Computed values

Within DFT (PBEsol), Cu<sub>2</sub>SiS<sub>3</sub> (#36) is found to have a hole effective mass m<sub>h</sub>* harmonically averaged over directions of 0.699 m_e.

Within DFT (r2SCAN), ordered Mg<sub>0.25</sub>Zn<sub>0.75</sub>MoO<sub>4</sub> (#5) (remark: doubtful: two programs disagree under PBEsol) is found to have a hole effective mass m<sub>h</sub>* harmonically averaged over directions of 2.341 m_e.

Within DFT (r2SCAN), Li<sub>2</sub>ZnSiSeSTe<sub>2</sub> (#1) (remark: doubtful) is found to have a hole effective mass m<sub>h</sub>* harmonically averaged over directions of 0.850 m_e.

BeIn<sub>2</sub>SiN<sub>4</sub> (#121) was studied in AM05, where its hole effective mass m<sub>h</sub>* harmonically averaged over directions equals 0.410 m_e.

Within DFT (r2SCAN), ordered Sn<sub>0.5</sub>Ge<sub>0.5</sub>SSe (#11) is found to have a hole effective mass m<sub>h</sub>* harmonically averaged over directions of 0.586 m_e.

Within DFT (r2SCAN), ordered CdS<sub>0.4</sub>Te<sub>0.6</sub> (#44) is found to have a hole effective mass m<sub>h</sub>* harmonically averaged over directions of 0.438 m_e.

Pb<sub>6</sub>Te<sub>3</sub>Se<sub>2</sub>S (#25) was studied in rev-vdW-DF2 (remark: doubtful: the gap is so narrow that the bands may be inverted), where its hole effective mass m<sub>h</sub>* harmonically averaged over directions equals 0.111 m_e.

ordered Rb<sub>2</sub>S<sub>0.5</sub>Se<sub>0.5</sub> (#166) was studied in TASK (remark: doubtful), where its hole effective mass m<sub>h</sub>* harmonically averaged over directions equals 3.777 m_e.

Ca<sub>2</sub>AgAu<sub>3</sub>Ge<sub>2</sub>S<sub>4</sub>Se<sub>4</sub> (#3) was studied in TM, where its hole effective mass m<sub>h</sub>* harmonically averaged over directions equals 0.645 m_e.

Within DFT (PBEsol), BaCaMgMoO<sub>6</sub> (#216) (remark: doubtful) is found to have a hole effective mass m<sub>h</sub>* harmonically averaged over directions of 1.387 m_e.

ZrTiNi2InSb (Fdd2) was studied in DFT (r2SCAN), where its hole effective mass m<sub>h</sub>* harmonically averaged over directions equals 0.850 m_e and its formation energy referenced to the I-42d phases of Ti<sub>2</sub>Ni<sub>2</sub>InSb and Zr<sub>2</sub>Ni<sub>2</sub>InSb equals 15.95 meV/atom.

Within rVV10, Y<sub>2</sub>CI<sub>2</sub> (#166) is found to have a hole effective mass m<sub>h</sub>* harmonically averaged over directions of 0.432 m_e, a VRH shear modulus G of 22.28 GPa, a polycrystalline Young's modulus (Hill) of 56.40 GPa, a C11 of 114.1 GPa and a C12 of 33.28 GPa.

Within DFT (r2SCAN), YAlCO (#186) is found to have a hole effective mass m<sub>h</sub>* harmonically averaged over directions of 0.626 m_e.

Within DFT (r2SCAN), Zn4SnGe3N8 (P1) is found to have a hole effective mass m<sub>h</sub>* harmonically averaged over directions of 0.496 m_e and a formation energy referenced to the Pna21 phases of ZnGeN<sub>2</sub> and ZnSnN<sub>2</sub> of 11.37 meV/atom.

Within vdW-DF-cx, Mg<sub>4</sub>ZnCdO<sub>6</sub> (#5) is found to have a hole effective mass m<sub>h</sub>* harmonically averaged over directions of 0.929 m_e.

SrSiAs<sub>2</sub> (#122) was studied in DFT (r2SCAN), where its hole effective mass m<sub>h</sub>* harmonically averaged over directions equals 0.303 m_e.

Within hybrid DFT (HSE06), MgBeGe<sub>2</sub>P<sub>3</sub>Sb (#1) is found to have a hole effective mass m<sub>h</sub>* harmonically averaged over directions of 0.271 m_e and a formation energy referenced to the C2 phases of Be<sub>2</sub>Ge<sub>2</sub>P<sub>3</sub>Sb and Mg<sub>2</sub>Ge<sub>2</sub>P<sub>3</sub>Sb of 41.73 meV/atom.

ordered Sc<sub>0.2</sub>In<sub>0.4</sub>Al<sub>0.4</sub>N (#8) was studied in hybrid DFT (HSE06) (remark: doubtful), where its hole effective mass m<sub>h</sub>* harmonically averaged over directions equals 1.307 m_e.

Within hybrid DFT (HSE06), ordered YTa<sub>0.5</sub>Nb<sub>0.5</sub>O<sub>4</sub> (#5) is found to have a hole effective mass m<sub>h</sub>* harmonically averaged over directions of 1.715 m_e.

Within r2SCAN+rVV10, a sheet of SnZnSSe (P3m1) (3 layers) is found to have a hole effective mass m<sub>h</sub>* harmonically averaged over directions of 2.250 m_e.

Within rVV10, a 2D form of arsenic trioxide (As<sub>2</sub>O<sub>3</sub>) (#5) (4L) is found to have a hole effective mass m<sub>h</sub>* harmonically averaged over directions of 1.335 m_e.

Within DFT (LDA), BeCu<sub>2</sub>Br<sub>4</sub> (#121) is found to have a hole effective mass m<sub>h</sub>* harmonically averaged over directions of 1.171 m_e.

A 2D form of Hf<sub>2</sub>PtS<sub>3</sub>Se<sub>3</sub> (#8) (2L) was studied in r2SCAN+D3(BJ), where its hole effective mass m<sub>h</sub>* harmonically averaged over directions equals 0.288 m_e.

Within DFT (PBEsol), ordered In<sub>0.5</sub>Al<sub>0.5</sub>As<sub>0.125</sub>P<sub>0.625</sub>Sb<sub>0.25</sub> (#1) (remark: doubtful: the gap is so narrow that the bands may be inverted) is found to have a hole effective mass m<sub>h</sub>* harmonically averaged over directions of 0.170 m_e.

CdBeHg<sub>2</sub>Te<sub>4</sub> (#121) was studied in r2SCAN+D4, where its hole effective mass m<sub>h</sub>* harmonically averaged over directions equals 0.145 m_e.

Within DFT (PBEsol), CsNa<sub>2</sub>TaS<sub>4</sub> (#121) (remark: doubtful) is found to have a hole effective mass m<sub>h</sub>* harmonically averaged over directions of 1.458 m_e.

Pb<sub>3</sub>Zn<sub>2</sub>S<sub>5</sub> (#12) was studied in rev-vdW-DF2, where its hole effective mass m<sub>h</sub>* harmonically averaged over directions equals 0.307 m_e.

Within MGGAC, AuSbS<sub>2</sub> (#2) is found to have a hole effective mass m<sub>h</sub>* harmonically averaged over directions of 0.514 m_e.

CsHg2GaSe4 (I222) was studied in DFT (LDA), where its hole effective mass m<sub>h</sub>* harmonically averaged over directions equals 1.468 m_e.

Within DFT (LDA), BeTl2SiTe4 (I-42m) is found to have a hole effective mass m<sub>h</sub>* harmonically averaged over directions of 0.509 m_e.

Cd5S4Se (I-4) was studied in DFT (r2SCAN), where its hole effective mass m<sub>h</sub>* harmonically averaged over directions equals 0.328 m_e.

LaLuTa<sub>2</sub>N<sub>4</sub>O<sub>2</sub> (#42) was studied in MS1, where its hole effective mass m<sub>h</sub>* harmonically averaged over directions equals 0.446 m_e and its median energy of optical excitations equals 4.874 eV.